First-principles data

Calculations on Zr8Rh2FeNi in P4212 (2 + 2 superlattice) with r²SCAN yield a calculated density of 7.562 g/cm^3, a ⟨dNN⟩ of 2.742 Å, a unit cell dimension a of 6.419 Å, a c-axis length of 11.19 Å, a mean interatomic distance between iron and its 10 nearest neighbouring atoms of 2.770 Å and a mean interatomic distance between nickel and its 10 nearest neighbouring atoms of 2.770 Å. Calculations on CaMgPb2P4 in I-4 (1 + 1 superlattice) with HSE yield a calculated density of 4.400 g/cm^3, a ⟨dNN⟩ of 2.616 Å, a unit cell dimension a of 6.217 Å, a c-axis length of 11.77 Å, a mean interatomic distance between magnesium and its 4 nearest neighbouring atoms of 2.585 Å and a mean interatomic distance between calcium and its 4 nearest neighbouring atoms of 2.797 Å.